Simulation summary

## a-Si₃N₄ with 4.3 NH₂/nm² and 4.3 NH/nm², etch step (*N)3Si(OH) + H2O(g) → (*N)2Si(OH)2 + *NH (H2O breaking the Si-N back bond, with a neighbouring group of the surface as the proton's relay), Si center, neighbors before reaction O (1.65 Å), N (1.73 Å), N (1.78 Å) and N (1.79 Å), scission of the 1.73 Å bond, 1.16 nm² cell
r2SCAN+rVV10 results
remark: this method missed its lab check on barriers; a lower path may exist; its edge-sharing tetrahedra may be unusually reactive; one patch of a glass that a learned potential made; one site of one small amorphous model; the surface is metastable, as it has a lower form
activation barrier (from the adsorbed state): 2.08 eV
transition-state energy (relative to the separated reactants): 1.21 eV
reverse barrier: 1.54 eV

## 2H-aluminum nitride, Li_{Al}–Sc_{Al}, charge -1, spin 1/2, about Cs symmetry, nucleus: Li with 4 N at 1.95 to 2.29 Å, part of the defect, 2.29 Å from the atom with the most spin
HSE06 results
net p spin on the atom (in its PAW sphere): 0.001 electrons

## lutetium monosilicide (Cmcm), randomly distributed substitutional Lu on Si sites, c = 6.2/100 per lattice site, or 12% relative to Si sites only, static ions, directional average
r2SCAN + Kubo-Greenwood on PBEsol geometries results
remark: many defects may have changed form on relaxing; a cell changed shape, which a film might not allow
residual resistivity: 165 μΩ cm
residual resistivity per defect concentration: 26 μΩ cm per % of sites

## corundum (aluminum oxide), Hf_{Al}–Vac_{Al}, ground-state configuration in each charge state
HSE06 results
remark: the supercell may bias an open shell's anisotropy; not checked against measurements
transition level above the valence band top at a hydrostatic volume change of -1.5% (-1/-2): 1.618 eV
transition level above the valence band top at a hydrostatic volume change of +1.5% (-1/-2): 1.582 eV
transition level above the valence band top at -2% biaxial strain in the (001) plane (-1/-2): 1.576 eV
transition level above the valence band top at +2% biaxial strain in the (001) plane (-1/-2): 1.424 eV
transition level above the valence band top at -1% strain under uniaxial stress along [100] in the most favourable orientation (-1/-2): 1.606 eV
transition level above the valence band top at +1% strain under uniaxial stress along [100] in the most favourable orientation (-1/-2): 1.569 eV

## nickel (Fm3̄m), unsupported 0.8-nm-thick nanosheet with (111) faces, made, at 300 K, for charge transport in the [101̄] direction in a slab of 4 atomic planes
r2SCAN on rescaled PBEsol geometries results
remark: not checked against measurements
ballistic conductance per width (Fermi level shifted by -0.2 eV): 15.6 G₀/nm
ballistic conductance per width (Fermi level shifted by -0.1 eV): 15.7 G₀/nm
ballistic conductance per width (Fermi level shifted by +0.1 eV): 17.2 G₀/nm
ballistic conductance per width (Fermi level shifted by +0.2 eV): 17.4 G₀/nm

## initially bare Si(111), with adatoms and rest atoms (2×2), after adsorbing 1.3 Br per nm², 1.53 nm² cell
r2SCAN+rVV10 results
remark: this method missed its lab check on level shifts
highest occupied level of the slab's upper half (relative to vacuum): -4.82 eV
lowest unoccupied level of the slab's upper half (relative to vacuum): -4.57 eV

## monoclinic hafnia, Ba_{Hf}–Nb_{Hf}, charge 0, spin 1/2, about C1 symmetry, nucleus: O with 3 Hf at 2.05 to 2.12 Å, 2.66 Å from the atom with the most spin
HSE06 results
remark: this charge is never the stable one
principal ¹⁷O hyperfine value (smallest in size): -2.00 MHz
principal ¹⁷O hyperfine value (middle in size): -2.13 MHz
principal ¹⁷O hyperfine value (largest in size): -14.1 MHz
core-polarization part of the isotropic ¹⁷O hyperfine coupling: 3.15 MHz

## zirconium disilicide (Cmcm), K impurity, Δμi ≤ 0 and vacancy E_f ≥ 0 as the only bounds on the rich limits, no limits from other compounds
optB86b-vdW on r2SCAN geometries results
remark: the same calculation in r2SCAN missed its lab check
equilibrium activation energy of diffusion by Si vacancies, from its most stable site (Zr-rich): 0.74 eV
equilibrium activation energy of diffusion by Si vacancies, from its most stable site (Si-rich): 3.03 eV

## a Ga vacancy near the interface of pseudomorphic Al0.5Ga0.5N on GaN(0001), 4.2 Å into the GaN from interface 2, the N face, (000-1), of GaN against Al0.5Ga0.5N, at a site bonded to 4 N, Fermi level at the VBM of GaN, against α-Ga
HISS results
remark: one site in one model; a hybrid's energy for a metal is a doubtful reference; not checked against measurements
formation energy (charge 0): 7.96 eV
formation energy (charge -1): 9.77 eV
formation energy (charge -2): 12.04 eV
formation energy (charge -3): 14.74 eV

## non-crystalline Ga-Zn oxide of metal composition Ga:Zn = 1:2, Zn atom (neighbours O at 1.96, 2.06, 2.09 and 2.23 Å; nearest metal Zn at 2.72 Å; 5.21 Å from the defect) at an O vacancy holding one H (charge 0; as H on metal; the missing O was bonded to 2 Ga and 1 Zn; nearest metals Zn at 1.6 Å, Ga at 2.0 Å, Ga at 2.6 Å, Ga at 3.2 Å and Zn at 3.2 Å)
HSE06 on r2SCAN geometries results
remark: not checked against measurements; a learned potential made the glass; it may ionize in a larger cell; the isotropic part lacks core polarization; this form is never the stable one in HSE06
isotropic ⁶⁷Zn hyperfine coupling: 155 MHz
principal ⁶⁷Zn hyperfine value (smallest in size): 144 MHz
principal ⁶⁷Zn hyperfine value (middle in size): 147 MHz
principal ⁶⁷Zn hyperfine value (largest in size): 173 MHz

## bixbyite indium(III) oxide (Ia3̄), Sn_{In}–Vac_{In}, on In bonded to 6 O at 2.18 Å on average and In bonded to 6 O at 2.19 Å on average, magnetization 1 μB per cell at charge -1 and 0 μB per cell at charge -2, not the lowest-energy form at charge -2
r²SCAN results
remark: one charge is never the lowest (negative U); this method missed its lab check
transition level above valence band (-1/-2): 1.02 eV
transition level below conduction band (-1/-2): 0.65 eV

## hydroxylated hexagonal La2O3(0001), with 10.0 OH per nm², etch step *La + *OH + HF(g) → *La-F + H2O(g) (HF turning OH into H2O), computational cell spanning 1.20 nm² in the surface plane
HSE06-D3(BJ)//r2SCAN+rVV10 results
remark: not checked against measurements; a higher saddle may lie on the way; the saddle covers only a later part of the step; the saddle covers only part of the step; the surface has many forms, and lower ones may exist; the surface is metastable, as it has a lower form
reverse barrier (from the adsorbed products): 0.07 eV

## rutile TiO2 (P42/mnm), Ga on Ti's site next to interstitial H, charge -1, spin 1/2, about C1 symmetry, nucleus: Ga with 6 O at 1.94 to 2.03 Å, part of the defect, 3.5 Å from the atom with the most spin
PBEsol on HSE06 geometries results
remark: the isotropic part lacks core polarization
isotropic ⁶⁹Ga hyperfine coupling a: 1.17 MHz
axial ⁶⁹Ga hyperfine coupling b (A∥ = a + 2b): 0.17 MHz

## Mo(CH₃NCH₂)* → Mo* + CH₃NCH₂* step on silicon-terminated Mo₅Si₃(110)
rev-vdW-DF2 results
Mo-N distance in the transition state (breaking bond): 3.74 Å
magnitude of the transition state's imaginary frequency (rigid slab): 51 cm-1
net Bader charge on the adsorbate in the transition state: -1.01 e
zero-point correction to the forward barrier: -0.04 eV

## 3C-SiC (F-43m), Mo on Si's site, 3C polytype, charge +1, spin 1/2, about D2d symmetry, nucleus: C with 4 Si at 1.88 to 1.89 Å, 3.63 Å from the atom with the most spin, mean of 4 alike
r2SCAN on HSE06 geometries results
net spin on the atom (in its Voronoi cell): -0.001 electrons

## antiferrodistortive STO, Mg_{Ti}–Hᵢ, charge 0, spin 1/2, about C1 symmetry, nucleus: O with 1 H at 1.82 Å, 1 Ti at 1.86 Å, 1 Mg at 2.07 Å and 3 Sr at 2.71 to 2.92 Å, 2.76 Å from the atom with the most spin
HSE06 results
remark: this charge is never the stable one; some of the distortion may be the host's own
net p spin on the atom (in its PAW sphere): 0.044 electrons